* o-zirconium(IV) nitride, Co_{i} defect: r2SCAN meta-GGA volume occupied by a single inserted Co atom 4.9 Å^3, net cell magnetic moment change ΔM for one added Co atom 0.00 μB
* IrN2 [P21/c], interstitial Co: r2SCAN meta-GGA volume occupied by a single inserted Co atom 15.2 Å^3, net cell magnetic moment change ΔM for one added Co atom 2.99 μB